Calculated properties

| Compound | Space group | Case | Theory | Remark | Result |
|---|---|---|---|---|---|
| Mn2OSe | P3m1, #156 | at 1 GPa | r2SCAN meta-GGA | - | mean density of states in a window of roughly ±0.2 eV centred on EF 0.105 states/eV per atom; spin polarisation in the vicinity of the Fermi level 48.36 %; largest atomic spin magnetic moment 4.405 μ_B |
| MgHgSn2As4 | I-4, #82 | - | r²SCAN+rVV10 | - | V/N 28 A^3/atom |
| PbSi2CGe2 | P3m1, #156 | +3% (11-20) biaxial strain, out-of-plane dimension fixed | mBEEF | - | theoretical band gap Eg 0.0 eV |
| CdPbP2 | I-42d, #122 | - | PET-OMAD-S (machine-learned potential) | - | V/N 26 A^3/atom |
| Sn2ZrS4Se2 | P3m1, #156 | - | r²SCAN+D3(BJ) | without LO-TO splitting | highest optical phonon frequency at Γ 349 1/cm |
| CdZn3SeTeS2 | Pmm2, #25 | - | r2SCAN meta-GGA | doubtful | average electronic part of the relative permittivity 6.357; mean long-wavelength refractive index 2.521 |
| TiCoGe2Si2 | R3m, #160 | - | HSE06 hybrid DFT | - | theoretical band gap Eg 0.0 eV |
| HfPtS4 | P-3m1, #164 | (0001)-plane biaxial strain: -1% | DFT (PBEsol) | - | theoretical band gap Eg 0.6 eV |